First-principles data

Ga4TeSeS2, As substituting for Se in a sheet, 1 in 4 by DFT-PBEsol -> net spin moment of the cell 0.997 μB, largest spin moment on one atom 0.139 μB
Sc2NiGa(110) surface in P4/mmm, 9.1 Å thick film by HISS (remark: doubtful: it includes the strain energy of another functional's geometry) -> surface energy 1.38 J/m2
Mg2Al2S2Se3 in P-3m1, freestanding sheet, 2 monolayers by HSE06+D3 -> ionization potential 5.34 eV
TiAl3 in C2/m by HISS+SOC -> density of states within about 0.4 eV of the Fermi level 0.340 states/eV per atom
CuAl2O4 in Fddd, Ge_{Cu}, substitution level 1/4 by optB88-vdW -> density of states within about 0.4 eV of the Fermi level 0.405 states/eV per atom, spin polarisation near the Fermi level -43.66 %, net spin moment of the cell 1 μB, largest spin moment on one atom 0.295 μB
La4SbSe2S in Imma, Sb_{S}×, pure-element reservoirs, 32-atom supercell by SevenNet-0 (machine-learned potential) -> formation energy 1.66 eV
Rb2PdF2Cl2 in Pmm2, neutral F vacancy, 28-atom cell, from the pure elements by DFT-PBEsol -> formation energy 4.03 eV
TiAu2Ga in P4/mmm, Ga_{Au}×, cell size N_atoms = 32 by DFT-PBEsol -> mean outward shift of the defect site's first shell of neighbours -0.006 Å, largest shift of a host atom 0.059 Å
2H-CuAlO2 in P63/mmc, (10-10) surface, 9.9 Å film by PBEsol+U (remark: doubtful: it includes the strain energy of another functional's geometry) -> surface energy 1.29 J/m2
ZrNiGe in P63mc, (10-10) surface, 3.5 Å film by DFT-HSE06 -> calculated band gap 0.00 eV
Hf2SiAsTe2 in P-4m2 by DFT (LDA) -> volume 21.6 Å³/atom
Fr3Bi(110) surface in Fm-3m, 6.6 Å thick film by r2SCAN+SOC (remark: doubtful) -> density of states within about 0.2 eV of the Fermi level 0.569 states/eV per atom
RuCo3 in P-3m1 by DFT-r2SCAN -> volume 11.6 Å³/atom
HfSn2S3Se3 in R3 by rVV10 -> bulk modulus 34 GPa
CdHgGeSiP4 in I-4 by DFT-r2SCAN -> elastic constant C33 108.9 GPa, elastic constant C44 56.35 GPa, energy of mixing from Cd2GeSiP4 and Hg2GeSiP4 in the I-4 structure -0.013 meV/atom, Poisson's ratio (Hill average) 0.274, longitudinal speed of sound in a polycrystal 5.148 km/s, transverse speed of sound in a polycrystal 2.872 km/s
Sc2RuPd in P4/mmm by DFT-PBEsol -> density of states within about 0.4 eV of the Fermi level 0.367 states/eV per atom